{"formula": "alpha-KAlH4", "xc": "the RPA on a reaction (on r2SCAN's orbitals)", "energy to give off H2 by the RPA [eV per molecule]": 0.70}
{"formula": "Sc3PdH4", "sg": "P4/mmm", "case": "reaction: release_H2", "xc": "the RPA on a reaction (on r2SCAN's orbitals, with some energies from r2SCAN)", "remark": "with the correction of another form of a product", "energy to give off H2 by the RPA [eV per molecule]": 1.90}